DFT results

A surface Ti atom (bonded to 8 Si, and to C of the adsorbate; level with the adsorbate-free surface's top heavy atom) beside intact adsorbed pyridine on TiSi₂(001) (Strukturbericht C54, clean surface) (coverage 0.64 × 10¹⁴ cm⁻²) was studied in PBEsol ΔSCF on r²SCAN+rVV10 geometries (remark: its lab check passed, but had no case like this; the thin slab distorts; the surface is metastable, as it has a lower form; its calibration, in a metal, may not carry over), where its Ti 2p3/2 XPS peak position on a Fermi-referenced binding-energy scale calibrated with one measured line equals 453.83 eV.